DFT results

*MoO<sub>2</sub>I → *MoOI + *O on Mo(110) predosed with oxygen to 6.2 atoms nm⁻², supercell area of 1.12 nm²; optB88-vdW//rev-vdW-DF2 (remark: the same calculation in rev-vdW-DF2 missed its lab check on clean surfaces' barriers; the layer rearranges into a higher form than its reference, and a lower one may exist); intrinsic activation energy of the surface step, from the adsorbed reactant: 0.33 eV; reverse reaction barrier with respect to separately adsorbed products: 0.98 eV
*HCHO → *HCO + *H over Ru(10-11); RPBE//rev-vdW-DF2; intrinsic activation energy of the surface step, from the adsorbed reactant: 0.13 eV; E<sub>TS</sub> − E(gas-phase reactant): -0.91 eV